When gaseous Me2SO (name: dimethyl sulfoxide) is calculated with G0W0@ωB97X-D3(BJ)//ωB97X-D3(BJ) (remark: not checked against measurements), the electron binding energy of occupied level 10, numbered downward from the highest with degenerate levels taken together is 23.5 eV, the electron binding energy of occupied level 11, numbered downward from the highest with degenerate levels taken together is 25.2 eV and the electron binding energy of occupied level 12, numbered downward from the highest with degenerate levels taken together is 31.0 eV.